Computed values

Cr7CaO12 (space group Im-3, No. 204) / HSE06 / maximum spin magnetic moment on a single atom: 2.896 Bohr magnetons
Ta3MoSe6Te2 (space group Pmm2) / r2SCAN+D3(BJ) / density: 8.171 g/cc / average distance from each atom to its closest neighbor: 2.602 angstrom / cell parameter a: 3.471 angstrom / b: 13.25 angstrom / unit-cell edge length c: 6.042 angstrom / average of the 6 shortest interatomic distances from the Ta site: 2.651 angstrom
Ir3La4Si (space group Pmm2, No. 25), at p = 3 GPa / vdW-DF-cx / electronic DOS in a window of about ±0.2 eV centered on the Fermi energy: 0.608 states/eV per atom
TiSiC2 (space group P-4m2, No. 115) / RPA@r2SCAN / formation enthalpy: -0.06 eV/atom